Computed values

trigonal ordered PtTe1.5S0.5 (#164)
functional: N12
remark: doubtful: it includes the strain energy of another functional's geometry
ΔH_mix relative to PtS2 (P-3m1) and PtTe2 (P-3m1): 52.95 meV/atom

trigonal ordered PtTe0.5S1.5 (#164)
functional: N12
remark: doubtful: it includes the strain energy of another functional's geometry
ΔH_mix relative to PtS2 (P-3m1) and PtTe2 (P-3m1): 23.98 meV/atom